Formula & Symmetry & Case & Functional & Remark & Result \\
\hline
gaseous RuCl2F3 & - & - & ωB97X-D3(BJ) & - & μ 1.41 D \\
hydroxylated wurtzite ZnO(0001), with 5.6 bridging OH per nm² & - & O atom (in C10H14InO4; bonded to C and In; one of 4 alike) of the adsorbed product of the step O-H* + In(acac)3 → O-In(acac)2* + Hacac, coverage 0.92 per nm² & r2SCAN ΔSCF on r2SCAN+rVV10 geometries & its lab check passed, but had no case like this; the slab has an unscreened polarization field; the slab's own field lowers the top's lines by roughly 0.2 eV against the substrate's; the product may have lower forms & O 1s core ionization energy (relative to the vacuum level of the surface with no adsorbate, calibrated using one experimental peak) 535.24 eV; O 1s binding energy shift relative to the substrate peak 1.96 eV; O 1s CLS in the initial-state approximation, relative to the substrate peak 0.98 eV \\
OH⁻-induced Si–Si cleavage of SiF$_{3}$-SiH(SiH$_{3}$)$_{2}$ in water (cluster model for Si) & - & plus 3 explicit H2O, etchant conc. 1 M, proceeding associatively & LC-ωPBE-D3(BJ)/SMD//B3LYP-D4 & this method missed its lab check; no saddle was found, so a constrained structure stands in for it & activation free energy ΔG‡ from the isolated reactants to TS1 at 25 °C (H transfer with formation of the Si-O bond) 35.6 kJ mol⁻¹ \\
CoSi2 & Fm-3m & cleavage through a sheet of Ta on Co sites in the (111) plane, fluorite-type structure, 2.05 Ta per nm² or 1 per 4 primitive cells of the plane, neutral cell, cut between atomic planes 1.53 Å apart, with Si outermost on both sides & DFT-r2SCAN & - & rigid separation energy in the large-separation limit 3.331 J/m2 \\
P_Si–H complex near the SiO$_{2}$/Si(001) interface (model 3) & - & 7.7 Å on the silicon side of interface no. 1 & DFT-r2SCAN & one site in one model; a metastable level in HSE06; the passivant doesn't stay bonded at the defect; its depth differs with its charge; the same calculation in HSE06 missed its lab check & thermodynamic transition level ε(+2/+1) relative to the Si valence band maximum 0.14 eV \\
CuCl2(001) & - & top Cu atom (originally bonded to 4 Cl) carrying 2 Me2amd (the surface has 2 Cl fewer; Me2amd = N,N'-dimethylacetamidinate), 1.67 nm² cell & r2SCAN+rVV10 & a lower magnetic state may exist; a state is an ion pair, not a neutral adsorbed molecule; a state may be metastable; an electron also moves, which the equation doesn't show; its electronic state is in doubt & QTAIM charge of the Cu atom 1.11 e; total Bader charge of the ligands -0.22 e; outward relaxation of the Cu atom 4.27 Å; no. of Cu-surface bonds left 0 \\
Ir growth on the Ir(100) surface by thermal ALD with Ir(acac)3/O$_{2}$/H$_{2}$ cycles & - & doses: 10 Pa for 2 s then 100 Pa for 10 s then 100 Pa for 10 s, with 5 s purges, acac: acetylacetonate & a mean-field microkinetic model on rev-vdW-DF2 (worse than guessing on published processes) & this model missed its lab check; the model has no sink for the precursor's carbon, so any that stays limits growth; saturation is unsure, as dense layers rebuild the surface; etching; that may be false, as this functional puts deposition too far uphill; the outcome rests on a by-product's vapour pressure, which is very unsure; etching may be this functional's error & net growth per cycle of iridium at a deposition temperature of 400 °C -6.1 atoms/nm² \\
cubic gallium monoarsenide & - & $\mathrm{Be_{Ga}}$–$\mathrm{V_{As}}$ pair, charge +1, spin 1/2, about Cs symmetry, nucleus: Ga with 3 As at 2.40 to 2.41 Å, 4.22 Å from the atom with the most spin, mean of 2 alike & DFT-HSE06 & this charge is never the stable one; the isotropic part lacks core polarization & gallium-69 hyperfine parameter along the principal axis of weakest coupling 5.86 MHz; ⁶⁹Ga A-tensor eigenvalue of intermediate magnitude 6.16 MHz; ⁶⁹Ga principal hyperfine coupling constant (largest in magnitude) 48.1 MHz \\
hydroxyl-terminated hexagonal La$_{2}$O$_{3}$(0001) with a surface OH density of 10.0 nm⁻² & - & O atom (in C2H3O2; bonded to C, and to La of the surface; accepting an H bond from O; one of 2 alike) of reacted acetic acid (split into C2H3O2 (on La) and H (on O)), adsorbed at a surface density of 0.83 × 10¹⁴ per cm² & r2SCAN on r2SCAN+rVV10 geometries & one of several forms of this termination; the surface is metastable, as it has a lower form; other products may be lower & ground-state Bader charge of O -1.29 e \\
vapor-phase ligand metathesis of TaH$_{3}$F$_{2}$ with SiH$_{4}$ giving TaH$_{4}$F and SiH$_{3}$F & - & - & ωB97M-V//ωB97X-D3(BJ) & not checked against measurements & 298 K reaction enthalpy 106.5 kJ mol⁻¹; molar Gibbs energy change on reaction at 100 °C and a pressure of 1 bar 96.0 kJ mol⁻¹; molar Gibbs energy change on reaction at 200 °C and a pressure of 1 bar 93.1 kJ mol⁻¹; molar Gibbs energy change on reaction at 300 °C and a pressure of 1 bar 90.3 kJ mol⁻¹; molar Gibbs energy change on reaction at 400 °C and a pressure of 1 bar 87.3 kJ mol⁻¹ \\
β-gallia & C2/m & $\mathrm{Sr_{Ga}}$ center, charge 0, spin 1/2, on the Ga site with 6 O at a mean 2.00 Å, about C1 symmetry, nucleus: O with 3 Ga at 1.86 to 2.05 Å, 2.38 Å from the atom with the most spin & PBEsol on HSE06 geometries & a lower, rearranged state exists & isotropic ¹⁷O HFCC -44.5 MHz; ¹⁷O dipolar hyperfine coupling T (A∥ = a$_{iso}$ + 2T) -48.7 MHz; ¹⁷O quadrupole coupling constant 2.75 MHz; N↑ − N↓ in the atom's Voronoi cell 0.313 electrons \\
the aqueous cleavage of the Si-O bond of Si(OH)3-OGe(OH)3 (a cluster model of SiGe's oxide) by H2F3⁻ & - & 3 further explicit waters, etchant at 1 mol/L, associative path & ωB97M-V/SMD//B3LYP-D4 & this method missed its lab check; the change with temperature is unreliable & largest free energy barrier at 80 °C measured from the reactants or any preceding minimum 50.9 kJ mol⁻¹; log10 of the Eyring rate constant per bond (s⁻¹) at 80 °C and 1 M etchant 5.3 \\
a single Pt adatom on bare RuAl(110) & - & - & rev-vdW-DF2 & - & closest Al separation at the diffusion saddle point (lowest-barrier hop) 2.33 Å; height h at the TS of the most favorable hop, above the top atom of the clean surface 1.85 Å; Bader charge at the transition state of the lowest-barrier hop -0.92 e; abs(m$_{s}$) of the adatom from Hirshfeld partitioning, saddle point of the lowest-barrier hop 0.00 μ_B \\
α-cristobalite SiO$_{2}$(101) surface with 4.9 NH$_{2}$ groups per nm² & - & etch step (*O)2SiF2 + HF(g) + H2O(g) → (*O)SiF3 + *OH + H2O(g) (HF breaking the Si-O back bond, with H2O as the proton's relay; once the site has reacted with 1 HF), supercell cross-section 1.63 nm² & r2SCAN+rVV10 & the surface is metastable, as it has a lower form & equilibrium length of the product's new Si-F bond 1.57 Å; equilibrium length of the product's new O-H bond 0.97 Å \\
Si–N bond cleavage in Si(OH)$_{3}$-NHSiH$_{3}$ (silicon nitride cluster model) via acid hydrolysis with aqueous H$_{3}$O⁺ & - & 1 further explicit water, etchant at 1 mol/L, associative path & ωB97M-V/C-PCM//B3LYP-D4 & this method missed its lab check; with so few waters the separated reactants lie too high, so the etchant seems too reactive & Gibbs free energy of the reactant complex relative to the separated reactants at 25 °C -4.1 kJ mol⁻¹; Gibbs free energy change at 25 °C from the separated reactants to transition state 1 (Si-O bond-forming step) -0.1 kJ mol⁻¹; free energy of the adduct intermediate relative to the isolated reactants at 25 °C -4.3 kJ mol⁻¹; Gibbs free energy of TS2 (Si–N bond cleavage with H transfer) relative to the separated reactants at 25 °C 15.4 kJ mol⁻¹; Gibbs energy ΔG of the post-reactive complex relative to the reactants at infinite separation (25 °C) -66.3 kJ mol⁻¹ \\
gas-phase protolysis Hf(N(CH3)2)3Cp + HI → Hf(N(CH3)2)3I + CpH & - & - & r2SCAN-D4//ωB97X-D3(BJ) & the same calculation in ωB97M-V missed its lab check on transition metals' reaction enthalpies & 298 K reaction enthalpy -34.2 kJ mol⁻¹ \\
gaseous GeF4(NMe3) & - & name: tetrafluoro(trimethylamine)germanium & G0W0@ωB97X-D3(BJ)//ωB97X-D3(BJ) & - & binding energy of occupied level 7, counted from the highest, with levels of like energy grouped 15.0 eV; binding energy of occupied level 8, counted from the highest, with levels of like energy grouped 15.6 eV; binding energy of occupied level 9, counted from the highest, with levels of like energy grouped 15.7 eV; binding energy of occupied level 10, counted from the highest, with levels of like energy grouped 16.8 eV; binding energy of occupied level 11, counted from the highest, with levels of like energy grouped 17.4 eV; binding energy of occupied level 12, counted from the highest, with levels of like energy grouped 18.1 eV \\
the reaction Rh(EtCp)(chd)(g) + 69/4 O2(g) → Rh(s) + 13 CO2(g) + 17/2 H2O(g) & - & chd: 1,3-cyclohexadiene & optB88-vdW//rev-vdW-DF2 & this method missed its lab check, putting depositions too far uphill & ΔE$_{el}$ for the reaction -71.67 eV; Gibbs reaction energy at 200 °C, all gases at 1 bar each -73.21 eV; Gibbs reaction energy at 300 °C, all gases at 1 bar each -73.62 eV; Gibbs reaction energy at 400 °C, all gases at 1 bar each -74.04 eV \\
clean m-HfO$_{2}$(-111) & - & N atom (bonded to N and C, and to Hf of the surface) of intact adsorbed benzotriazole, adsorbed at a surface density of 0.76 × 10¹⁴ per cm² & r2SCAN ΔSCF on r2SCAN+rVV10 geometries & not checked against measurements; at best metastable, as a reacted form is lower; less sure, as electrons probably drifted into a level that the hole pulls down & core-level N 1s binding-energy shift (relative to N bonded to N and C in gaseous benzotriazole) 0.91 eV; final-state (screening) part of the N 1s shift (relative to N bonded to N and C in gaseous benzotriazole) -1.53 eV \\
Ge-terminated Si(001)-(2×1), clean apart from the reaction site, with Ge as the top atomic layer & - & reaction GeCl3* → GeCl2* + Cl* (decomposition of an adsorbed fragment; the group's Cl moves to a surface Ge atom that is two bonds from its site, and its Ge atom bonds to a surface Ge atom that is two bonds from its site) at the two atoms of one dimer (Ge-GeCl3 and Ge-Cl), periodic surface cell, 2.36 nm² & transition-state theory on r2SCAN+rVV10 & this method missed its lab check on barriers; a state with two lone dangling bonds may have a lower, spin-polarized form; may be too high, as neighbouring dimers tilt alike at a saddle & log10 k (k in s⁻¹) at 400 °C 7.9; log10 k (k in s⁻¹) at 600 °C 9.1; log10 k (k in s⁻¹) at 800 °C 9.8; log10 k (k in s⁻¹) at 1000 °C 10.3 \\
Pd(111) with 3.8 Br per nm² on its terrace & - & etch step *PdBr + *Br → PdBr2(g) (the Pd is an adatom, and takes Br from the terrace), 1.05 nm² cell & r2SCAN+rVV10 & r2SCAN+rVV10's magnetism here may be an artefact; the saddle may be that of another motion & r(Pd-Br) at the TS, bond formed 3.71 Å; length of the shortest of 3 scissile Pd-Br bonds in the transition-state geometry 2.51 Å; Pd–Br separation at the saddle point (longest of 3 bonds broken in the reaction) 3.01 Å; lower bound on ν‡, the imaginary frequency at the saddle point 44 cm-1 \\
gaseous SbI2 & - & name: antimony diiodide & G0W0@ωB97X-D3(BJ)//ωB97X-D3(BJ) & not checked against measurements & binding energy of occupied level 7, counted from the highest, with levels of like energy grouped 11.9 eV; binding energy of occupied level 8, counted from the highest, with levels of like energy grouped 16.5 eV; binding energy of occupied level 9, counted from the highest, with levels of like energy grouped 17.3 eV; binding energy of occupied level 10, counted from the highest, with levels of like energy grouped 21.1 eV; binding energy of occupied level 11, counted from the highest, with levels of like energy grouped 21.9 eV \\
Al_Hf in the a-HfO$_{2}$/a-SiO$_{2}$ stack between TiN(001) contacts with 1.7 excess O per nm² & - & 5.8 Å from the electrode's outer plane at interface 1 (with the amorphous HfO2), in the amorphous HfO2, at a site bonded to 7 O, 8.6×10¹³ per cm² & LAK & one site in one model & electrons donated by the defect to the electrode (Bader) -0.51; aluminum Bader charge 2.58 e \\
reaction Si3H8* → SiH3SiH2* + SiH3* on Si-terminated C54-TiSi2(111) precovered with 3.9 (Cp) per nm² & - & cell cross-section 1.82 nm^2 & optB88-vdW//rev-vdW-DF2 & the same calculation in rev-vdW-DF2 missed its lab check on clean surfaces' barriers; the layer has a lower arrangement that the search missed; the saddle has no imaginary mode on a rigid slab; the layer rearranges into a higher form than its reference, and a lower one may exist; DFT didn't follow the whole path & TS energy vs. gas-phase reactant 1.80 eV \\